crystal & space group & system & theory & remark & result \\
\hline
MoN & Pnma & He at a vacancy trap on the N sublattice, He adjacent to 4 Mo and 3 N & r²SCAN & - & q$_{Bader}$(He) -0.12 e; volume of the He atom's Bader basin 3.8 Å³ \\
ScAl & Pm-3m & He migration by the interstitial mechanism, at the highest saddle for diffusion in three dimensions, He next to 1 Sc and 1 Al & r²SCAN & - & q$_{Bader}$(He) -0.17 e; volume of the He atom's Bader basin 5.2 Å³ \\
BSG oxide with a 4:15 B-to-Si atomic ratio (simulation cell Si$_{30}$B$_{8}$O$_{72}$) & - & one He atom, energetically preferred site in one glass model, centered 3.09 Å from the nearest atom of the unperturbed network, closest approach He–O at 3.10 Å, guest at rest & r2SCAN+rVV10 & the glass is a bond-switching model & net atomic charge on He (Bader) -0.01 e; maximum atomic displacement of the glass 0.01 Å; strain energy stored in the glass 0.00 eV \\
GeSe in the amorphous state & - & one He atom, at one cell's bottleneck, in a ring of 11 Ge and 5 Se atoms, centred 2.15 Å from the nearest atom of the undisturbed glass, closest contact He to Se 2.54 Å, at the transition state & r2SCAN+rVV10 & a learned potential made the glass & net atomic charge on He (Bader) -0.05 e; maximum atomic displacement of the glass 0.53 Å; strain energy stored in the glass 0.20 eV \\